DFT results

According to LDA on r2SCAN+rVV10 geometries, a polar o-phase (Pca21) HfO2 (001) film with 6 layers of metal ions and vacuum on both sides (c-axis polar slab, 1×2 periodicity, 2 × (OH⁻ on the positive, H⁺ on the negative face), 1 Al_Hf and 1 F_O per 52 Å² cell, dopants in the film's middle layers) (remark: not checked against measurements; includes a rearrangement of a face; sensitive to the arrangement of H; its sign can depend on which middle layer the dopants took) has a change in vacuum-level offset upon doping (positive-polarization face minus negative-polarization face) of -1.59 eV.

At the r2SCAN on r2SCAN+rVV10 geometries level, a free-standing (0001) film of 7 cation layers cut from wurtzite (P63mc) ZnO (2×2 cell, with 2 × (OH⁻ added on the positive face and H⁺ added on the negative face), doped with 1 Ca for Zn per 36 Å² cell, dopants in the outermost cation layer at the polarization's positive face) (remark: not checked against measurements; sensitive to the arrangement of H) shows a change in vacuum-level offset upon doping (positive-polarization face minus negative-polarization face) of 0.42 eV.

At the LDA on r2SCAN+rVV10 geometries level, a free-standing (001) film of 6 cation layers cut from polar orthorhombic (Pca21) ZrO2 (polar axis c, 1×2 cell, with 2 × (OH⁻ added on the positive face and H⁺ added on the negative face), doped with 2 Sc for Zr and 1 O vacancy per 53 Å² cell, dopants in the outermost cation layer at the polarization's positive face) (remark: not checked against measurements; includes a lasting rearrangement of the host; sensitive to the arrangement of H) shows a change in vacuum-level offset upon doping (positive-polarization face minus negative-polarization face) of 0.06 eV.

According to r2SCAN on r2SCAN+rVV10 geometries, a substrate-free HfO2 film 6 cation layers thick, cut parallel to the (-111) plane of the monoclinic P21/c crystal (with 2 H2O taken up on each face, doped with 2 N for O and 1 O vacancy per 44 Å² cell, dopants in the second cation layer) (remark: not checked against measurements; sensitive to the arrangement of H) has a doping-induced change in the vacuum level difference (dopant-side surface minus opposite surface) of 0.32 eV.

At the LDA on r2SCAN+rVV10 geometries level, a polar o-phase (Pca21) Hf0.5Zr0.5O2 (111) film with 6 layers of metal ions and vacuum on both sides (polar axis c, Hf and Zr in alternate planes, with 1 × (OH⁻ added on the positive face and H⁺ added on the negative face), doped with 2 Y for Hf and 1 O vacancy per 45 Å² cell, dopants in the outermost cation layer at the polarization's positive face) (remark: not checked against measurements; includes a lasting rearrangement of the host; sensitive to the arrangement of H) shows a change in vacuum-level offset upon doping (positive-polarization face minus negative-polarization face) of -0.91 eV.

According to r2SCAN+rVV10, a polar o-phase (Pca21) Hf0.5Zr0.5O2 (111) film with 6 layers of metal ions and vacuum on both sides (polar axis c, Hf and Zr in alternate planes, with 1 × (OH⁻ added on the positive face and H⁺ added on the negative face), doped with 1 Si for Hf per 45 Å² cell, dopants in the outermost cation layer at the polarization's positive face) (remark: not checked against measurements; sensitive to the arrangement of H) has a change in vacuum-level offset upon doping (positive-polarization face minus negative-polarization face) of -0.28 eV.

According to LDA on r2SCAN+rVV10 geometries, a free-standing (100) film of 6 cation layers cut from polar orthorhombic (Pca21) Hf0.5Zr0.5O2 (polar axis c, Hf and Zr in alternate planes, 1×2 cell, bare, doped with 2 Ga for Hf and 1 O vacancy per 51 Å² cell, dopants in the middle layers) (remark: not checked against measurements; the doped film is only metastable; its sign can depend on which middle layer the dopants took) has a doping-induced shift in the vacuum-level offset (high-E_vac side minus low-E_vac side, as assigned before doping) of 0.64 eV.

According to LDA on r2SCAN+rVV10 geometries, a free-standing (0001) film of 7 cation layers cut from wurtzite (P63mc) ZnO (2×2 cell, with 2 × (OH⁻ added on the positive face and H⁺ added on the negative face), doped with 1 Be for Zn per 36 Å² cell, dopants in the outermost cation layer at the polarization's positive face) (remark: not checked against measurements; sensitive to the arrangement of H) has a change in vacuum-level offset upon doping (positive-polarization face minus negative-polarization face) of 0.89 eV.

At the r2SCAN on r2SCAN+rVV10 geometries level, a polar o-phase (Pca21) ZrO2 (111) film with 6 layers of metal ions and vacuum on both sides (polar c axis, 1×2 cell, 2 OH⁻ on the P+ face and 2 H⁺ on the P− face, 2 La_Zr + 1 V_O per 92 Å² cell, La in the outermost cation layer of the P− face) (remark: not checked against measurements; includes a lasting rearrangement of the host; sensitive to the arrangement of H) shows a change in vacuum-level offset upon doping (positive-polarization face minus negative-polarization face) of 0.56 eV.

At the r2SCAN+rVV10 level, a polar o-phase (Pca21) ZrO2 (001) film with 6 layers of metal ions and vacuum on both sides (polar axis c, 1×2 cell, 2 OH⁻ on the positive face and 2 H⁺ on the negative face, doped with 1 Sn for Zr per 53 Å² cell, dopants in the middle layers) (remark: not checked against measurements; sensitive to the arrangement of H; its sign can depend on which middle layer the dopants took) shows a change in vacuum-level offset upon doping (positive-polarization face minus negative-polarization face) of 0.13 eV.

At the LDA on r2SCAN+rVV10 geometries level, a freestanding Hf0.5Zr0.5O2 membrane with (101) faces and 6 cation layers, derived from the tetragonal P42/nmc polymorph (indexed on a 3.6 × 3.6 × 5.2 Å cell, Hf and Zr in alternate planes, with 2 H2O taken up on each face, doped with 1 Ti for Hf per 45 Å² cell, dopants in the outermost cation layer at the face with the higher vacuum level before doping) (remark: not checked against measurements; sensitive to the arrangement of H) shows a doping-induced shift in the vacuum-level offset (high-E_vac side minus low-E_vac side, as assigned before doping) of -0.10 eV.

According to r2SCAN+rVV10, a polar o-phase (Pca21) ZrO2 (001) film with 6 layers of metal ions and vacuum on both sides (polarization along the c axis, 1×2 cell, 2 added OH⁻ ions on the positive face and 2 added H⁺ ions on the negative face, 1 Al_Zr with 1 F_O in the 53 Å² cell, dopants in the outer cation layer of the negative polar surface) (remark: not checked against measurements; sensitive to the arrangement of H) has a change in vacuum-level offset upon doping (positive-polarization face minus negative-polarization face) of -1.02 eV.

At the r2SCAN on r2SCAN+rVV10 geometries level, a (0001)-cut slab of B4 (wurtzite, P63mc) AlN with 7 cationic layers and vacuum on both sides (2×2 slab, 3 OH⁻ on the positive face and 3 H⁺ on the negative face, 1 La on the Al sublattice per 33 Å² cell, in the outermost cation layer next to the OH⁻-covered face) (remark: not checked against measurements; includes a lasting rearrangement of the host; sensitive to the arrangement of H) shows a change in vacuum-level offset upon doping (positive-polarization face minus negative-polarization face) of -0.77 eV.

According to PBEsol on r2SCAN+rVV10 geometries, a polar o-phase (Pca21) Hf0.5Zr0.5O2 (111) film with 6 layers of metal ions and vacuum on both sides (polar axis c, Hf and Zr in alternate planes, with 1 × (OH⁻ added on the positive face and H⁺ added on the negative face), doped with 2 N for O and 1 O vacancy per 45 Å² cell, dopants in the outermost cation layer at the polarization's negative face) (remark: not checked against measurements; includes a lasting rearrangement of the host; sensitive to the arrangement of H) has a change in vacuum-level offset upon doping (positive-polarization face minus negative-polarization face) of -0.28 eV.